DFT results

* manganese at the coincidence-lattice interface of iridium (111) with the nitrogen-terminated (0001) face of WC-type TaN, site of lowest segregation energy, one solute atom per 1.02 nm², near-coincidence match of 16:13 surface cells, in-plane rotation 13.9°, misfit accommodated by straining TaN 2.7% and 2.7%: r2SCAN (remark: an idealized interface, with no sites tried inside the TaN) d_min(Mn-N) at the Mn solute 2.18 angstrom, d_min(Mn-Ir) at the Mn solute 2.55 angstrom, Bader partial charge of the Mn impurity atom 1.14 e, Hirshfeld magnetic moment on the Mn solute atom 3.74 Bohr magnetons, Voronoi cell volume of the Mn solute 14.1 Å^3